DFT results

Formula & Space group & System & Functional & Calculated band gap [eV] \\
\hline
HfRhAs & P-62m & (10-10) slab, 5.7-Å-thick slab & HSE06 & 0.00 \\